compound & space group & system & functional & remark & result \\
\hline
monoclinic hafnium(IV) oxide & - & Hᵢ-W_Hf pair, spin-polarized, total moment 1 μB at charge state +2 and 2 μB at charge state +1, not the lowest-energy structure but a metastable one at charge state +1 & DFT-HSE06 & the pair isn't bound at some charges; such values missed their lab check & relaxation energy (charge +2, from the geometry of charge +1) 0.97 eV; Huang Rhys factor (charge +2, from the geometry of charge +1) 18; effective phonon energy (charge +2, along the +2/+1 configuration coordinate) 46 meV; relaxation energy (charge +1, from the geometry of charge +2) 0.99 eV; Huang Rhys factor (charge +1, from the geometry of charge +2) 19; effective phonon energy (charge +1, along the +2/+1 configuration coordinate) 45 meV \\
reaction Al(EtCp)(CH3)2* → Al(CH3)2* + (EtCp)* on Al-terminated Ni2Al3(10-11) & - & - & optB88-vdW//rev-vdW-DF2 & the same calculation in rev-vdW-DF2 missed its lab check; an adsorbate's ring lies on the surface, and has nearly left its metal & activation barrier from the adsorbed reactant 0.22 eV \\
amorphous In-Ga oxide (In:Ga = 1:2) & - & In atom (bonded to 6 O at 2.09 to 2.39 Å), defect-free, quenched sample 4 & LAK on r²SCAN geometries & such values missed their lab check, which had only other elements; a learned potential made the glass & quadrupole coupling C_Q of ¹¹⁵In 222 MHz \\
HfO₂/SiO₂ on s-Si₀.₅Ge₀.₅(001) (pseudomorphic to Si) & - & O atom (bonded to 2 Si at 1.65 to 1.66 Å with an angle of 139°; 2.6 Å from the defect's centre; 2.9 Å into the amorphous SiO2 from the Si0.5Ge0.5/SiO2 interface at the channel's upper face) at an O vacancy (charge 0; 2.3 Å into the amorphous SiO2 from the Si0.5Ge0.5/SiO2 interface at the channel's upper face) in a stack & HSE06 ΔSCF & atoms' shifts narrowly missed their lab check; one small model of the interface; the alloy is an ordered stand-in & core-level O 1s binding-energy shift (relative to the mean line inside the amorphous SiO2 on the channel's upper face without the defect) -0.40 eV \\
wurtzite aluminium nitride & - & Hᵢ-Be_Al pair, charge state 0 & DFT-r2SCAN & such values missed their lab check, which had only other elements & initial-state Al 2p binding-energy shift from the perfect crystal (mean over 3 atoms 3.0 Å from the defect's centre) 0.03 eV; initial-state Al 2p binding-energy shift from the perfect crystal (mean over 3 atoms 3.1 Å from the defect's centre) -0.03 eV; initial-state Al 2p binding-energy shift from the perfect crystal (mean over 3 atoms 3.3 Å from the defect's centre) -0.05 eV; initial-state Al 2p binding-energy shift from the perfect crystal (one atom 5.2 Å from the defect's centre) 0.08 eV \\
hydroxylated h-La₂O₃(0001) with 10.0 OH nm⁻² & - & Cl atom (bonded to 2 La of the surface; accepting 2 H bonds from O) of reacted HCl (split into Cl (on La) and H (on O)), at a coverage of 0.83/nm² & HSE06 ΔSCF on r²SCAN+rVV10 geometries & not checked against measurements; one of several forms of this termination; the surface is metastable, as it has a lower form; other products may be lower; a little less sure, as it converged slowly & core-level Cl 2p3/2 binding-energy shift (relative to Cl bonded to H in gaseous HCl) -5.71 eV \\
4H-carborundum & - & Pd_Si center, 4H polytype, charge +1, spin 1/2, on the hexagonal site of Si, about C3v symmetry, nucleus: C with 3 Si at 1.88 to 1.90 Å and 1 Pd at 2.02 Å, 3.38 Å from the atom with the most spin, mean of 3 alike & DD-PBE0 on HSE06 geometries & - & isotropic ¹³C hyperfine coupling a 2.93 MHz; axial ¹³C hyperfine coupling b (A∥ = a + 2b) 5.56 MHz; net spin on the atom (in its Voronoi cell) 0.051 electrons \\
rhombohedral LaAlO3 & R-3c & Mg on Al's site next to interstitial H, charge 0, C1 symmetry, local vibrational mode: the 2nd highest of 4, a bend or wag of H across its bond to O & DFT-r2SCAN & may depend on the cell's size and k-points & share of the mode's kinetic energy (on the defect's H) 0.96; angle of the motion from the c axis (for the defect's H) 87 degrees \\